Simulation summary

## C (space group Fd-3m, no. 227), complex formed by interstitial C and substitutional Be, charge -1, spin 1/2, about C1 symmetry, nucleus: Be with 5 C at 1.59 to 1.82 Å, part of the defect, 1.59 Å from the atom with the most spin
DD-PBE0 on HSE06 geometries results
remark: this charge is never the stable one
isotropic part of the beryllium-9 hyperfine coupling tensor: 2.81 MHz
axial component b of the beryllium-9 hyperfine tensor (A∥ = A_iso + 2b): -0.94 MHz
⁹Be quadrupole coupling constant: 1.24 MHz
net spin within the atom's Voronoi cell: 0.011 electrons